First-principles data

RPBE run on C14H3F4 [P-6], compare: mixture finished: GGA-RPBE energy gap = 0.00 eV
RPBE run on Y-Ta-Pt-Sn compound YTaPt2Sn2 [I-42d], compare: mixture finished: GGA-RPBE energy gap = 1.06 eV
RPBE run on O2 Si1 [R-3c], compare: structure finished: GGA-RPBE energy gap = 5.53 eV; vs expt.: O2 Si1 (phase not stated): band gap = 9.0 eV (300 K)